Computed values

Cu3AgBr2Cl6 [Cm]
functional: SevenNet-0 (machine-learned potential)
remark: doubtful: it includes the strain energy of another functional's geometry
energy of mixing from Ag2BrCl3 and Cu2BrCl3 in the Pm structure: -3.147 meV/atom